{"formula": "Pd₃Cd", "sg": "P6₃/mmc", "xc": "r²SCAN", "magnetic moment per atom [μ_B/atom]": 0.00}
{"formula": "TiAu₈", "sg": "I4/mmm", "xc": "r²SCAN", "magnetic moment per atom [μ_B/atom]": 0.00}
{"formula": "BaSrHf₂N₄", "sg": "P4/nmm", "xc": "r²SCAN", "magnetic moment per atom [μ_B/atom]": 0.00}
{"formula": "Be₃P₂", "sg": "Pn3̄m", "xc": "r²SCAN+rVV10", "magnetic moment per atom [μ_B/atom]": 0.00}
{"formula": "Tl₂Sb₂S", "sg": "R3̄m", "xc": "r²SCAN+rVV10", "magnetic moment per atom [μ_B/atom]": 0.00}
{"formula": "In₂F₃", "sg": "C2/m", "xc": "r²SCAN+rVV10", "magnetic moment per atom [μ_B/atom]": 0.00}
{"formula": "RbVP₂O₇", "sg": "P2₁/c", "xc": "r²SCAN+U", "remark": "the magnetic order is undecided", "magnetic moment per atom [μ_B/atom]": 0.18}
{"formula": "YbSiBr₆", "sg": "P1", "xc": "r²SCAN+rVV10", "remark": "the magnetic order is undecided", "magnetic moment per atom [μ_B/atom]": 0.06}